First-principles data

| Compound | Case | Functional | Remark | E(0/-1) − EV, with EV of GaAs [eV] | E(-1/-2) − EV, with EV of GaAs [eV] |
|---|---|---|---|---|---|
| As vacancy near the Al2O3/Ga-terminated GaAs(001) interface | at 1.7 Å into GaAs off interface 1, the cation-terminated GaAs (001) upper face bordering Al2O3, with bonds to 4 Ga | TASK | one site in one model; a metastable level in HSE06; the defect moves or rebonds away from this site; includes a wider rearrangement of the stack; not converged with the cell's size; the same calculation in HSE06 missed its lab check | 0.67 | 0.96 |